We ran r²SCAN+rVV10 on half-Heusler magnesium silver antimonide and found that its Ag–Sb nearest-neighbor distance is 2.81 Å and its Mg–Ag nearest-neighbor distance is 2.81 Å.
When MnNi4Si (space group No. 12) is calculated with r2SCAN, the Ni–Si nearest-neighbor distance is 2.43 Å and the Mn–Ni nearest-neighbor distance is 2.46 Å.
We ran r²SCAN+rVV10 on BaSrNi (space group No. 11) and found that its nearest-neighbour Ni–Ni distance is 2.25 Å, its Sr–Ni nearest-neighbor distance is 2.98 Å and its Ba–Ni nearest-neighbor distance is 3.00 Å.
We ran r2SCAN on Hf3NiGa2Al3 (space group No. 189) and found that its Ni–Al nearest-neighbor distance is 2.51 Å, its Ga–Al nearest-neighbor distance is 2.58 Å and its Hf–Ni nearest-neighbor distance is 2.66 Å.
When La3SnSb2 (space group No. 71) is calculated with r²SCAN+rVV10, the La–Sb nearest-neighbor distance is 3.24 Å and the La–Sn nearest-neighbor distance is 3.26 Å.
We ran r2SCAN on BaMgRhZn2 (space group No. 123) and found that its Mg–Rh nearest-neighbor distance is 2.46 Å, its Rh–Zn nearest-neighbor distance is 2.47 Å and its Ba–Zn nearest-neighbor distance is 3.49 Å.
We ran r²SCAN+rVV10 on GaC4N2H4I3 (space group No. 2) and found that its C–H nearest-neighbor distance is 1.08 Å, its C–N nearest-neighbor distance is 1.33 Å, its Ga–N nearest-neighbor distance is 2.03 Å and its Ga–I nearest-neighbor distance is 2.52 Å.
We ran r2SCAN on BaCu4O4 (space group No. 125) and found that its Cu–O nearest-neighbor distance is 1.79 Å and its Ba–O nearest-neighbor distance is 2.77 Å.
We ran r2SCAN on V4CSe5 (space group No. 12) and found that its V–C nearest-neighbor distance is 1.93 Å and its V–Se nearest-neighbor distance is 2.44 Å.
When Y2Sc3Ni2 (space group No. 12) is calculated with r2SCAN, the Sc–Ni nearest-neighbor distance is 2.58 Å and the Y–Ni nearest-neighbor distance is 2.81 Å.
We ran r2SCAN on BaNi2Al5 (space group No. 71) and found that its Ni–Al nearest-neighbor distance is 2.29 Å and its Ba–Ni nearest-neighbor distance is 3.46 Å.
When PrGdV2O8 (space group No. 119) is calculated with r2SCAN, the V–O nearest-neighbor distance is 1.71 Å, the Gd–O nearest-neighbor distance is 2.38 Å and the Pr–O nearest-neighbor distance is 2.41 Å.
When FrCuF5 (space group No. 71) is calculated with r2SCAN, the Cu–F nearest-neighbor distance is 1.76 Å and the Fr–F nearest-neighbor distance is 3.25 Å.
We ran r2SCAN on NaCaTlSn (space group No. 216) and found that its Ca–Tl nearest-neighbor distance is 3.30 Å, its Na–Sn nearest-neighbor distance is 3.30 Å and its Na–Tl nearest-neighbor distance is 3.30 Å.
We ran r²SCAN+rVV10 on Ba4GaSb4 (space group No. 137) and found that its Ga–Sb nearest-neighbor distance is 2.72 Å and its Ba–Ga nearest-neighbor distance is 3.39 Å.
When C11H10Cl2N4OZn (space group Fdd2) is calculated with r²SCAN+rVV10, the Zn–Cl nearest-neighbor distance is 2.22 Å.
When Cu2InSnSe4 (space group No. 121) is calculated with r²SCAN+rVV10, the Cu–Se nearest-neighbor distance is 2.42 Å, the In–Se nearest-neighbor distance is 2.61 Å and the Sn–Se nearest-neighbor distance is 2.73 Å.
We ran r2SCAN on LiNpRh2 (space group No. 123) and found that its Li–Rh nearest-neighbor distance is 2.79 Å and its Np–Rh nearest-neighbor distance is 2.79 Å.
We ran r2SCAN on HfZr2NiAg2Al3 (space group No. 38) and found that its Ni–Al nearest-neighbor distance is 2.57 Å, its Hf–Ni nearest-neighbor distance is 2.60 Å, its Ag–Al nearest-neighbor distance is 2.62 Å and its Zr–Ni nearest-neighbor distance is 2.65 Å.
When Fe13Si2 (space group No. 12) is calculated with r2SCAN, the nearest-neighbour Fe–Fe distance is 2.41 Å and the Fe–Si nearest-neighbor distance is 2.46 Å.
We ran r²SCAN+rVV10 on La4GeAsI2 (space group P2/m) and found that its La–Ge nearest-neighbor distance is 2.98 Å, its La–As nearest-neighbor distance is 2.99 Å and its La–I nearest-neighbor distance is 3.42 Å.
We ran r2SCAN on Sc2Zn3Sn3 (space group No. 47) and found that its nearest-neighbour Zn–Zn distance is 2.89 Å, its Zn–Sn nearest-neighbor distance is 2.91 Å and its Sc–Sn nearest-neighbor distance is 3.00 Å.
When Bi6AsO12 (space group No. 148) is calculated with r2SCAN, the As–O nearest-neighbor distance is 1.87 Å and the Bi–O nearest-neighbor distance is 2.18 Å.
We ran r2SCAN on Cu3Au13 (space group No. 38) and found that its Cu–Au nearest-neighbor distance is 2.73 Å and its nearest-neighbour Au–Au distance is 2.78 Å.
When TlCa2PuCl8 (space group No. 10) is calculated with r²SCAN+rVV10, the Ca–Cl nearest-neighbor distance is 2.70 Å, the Pu–Cl nearest-neighbor distance is 2.70 Å and the Tl–Cl nearest-neighbor distance is 3.04 Å.
We ran r²SCAN+rVV10 on C14H12Fe2N2O6 (space group No. 14) and found that its H–C nearest-neighbor distance is 1.08 Å, its C–O nearest-neighbor distance is 1.15 Å, its N–C nearest-neighbor distance is 1.29 Å and its Fe–C nearest-neighbor distance is 1.75 Å.
When CaY2S4 (space group Fd-3m) is calculated with r²SCAN+rVV10, the Ca–S nearest-neighbor distance is 2.69 Å and the Y–S nearest-neighbor distance is 2.74 Å.
We ran r2SCAN on Cs3Pb2F7 (space group No. 139) and found that its Pb–F nearest-neighbor distance is 2.40 Å and its Cs–F nearest-neighbor distance is 2.85 Å.
When ZrRhSn (space group No. 190) is calculated with r2SCAN, the Rh–Sn nearest-neighbor distance is 2.69 Å and the Zr–Rh nearest-neighbor distance is 2.82 Å.
When Zr2NiZn3 (space group No. 194) is calculated with r2SCAN, the Ni–Zn nearest-neighbor distance is 2.55 Å and the Zr–Zn nearest-neighbor distance is 2.97 Å.
We ran r2SCAN on LaPt4Sn12 (space group No. 204) and found that its Pt–Sn nearest-neighbor distance is 2.67 Å and its La–Sn nearest-neighbor distance is 3.59 Å.
When C10H10CoI (space group No. 63) is calculated with r²SCAN+rVV10, the C–H nearest-neighbor distance is 1.08 Å, the Co–C nearest-neighbor distance is 2.01 Å and the H–I nearest-neighbor distance is 3.00 Å.